Computed values

Ag_i in α-aluminium oxide [R-3c] (ground-state structure at each charge state q) was studied in HSE06 hybrid DFT (remark: the supercell may bias an open shell's anisotropy; not checked against measurements), where its lowest principal value of the defect elastic dipole, q = +2, Fermi energy at the valence-band maximum (expansion positive) equals 18.4 eV, its intermediate principal value of the force dipole tensor (elastic dipole, positive for dilation of the crystal) in the +2 charge state, E_F at the valence band top equals 21.8 eV and its elastic dipole tensor, max. principal value (q = +2, E_F at VBM, > 0 for expansion) equals 49.9 eV.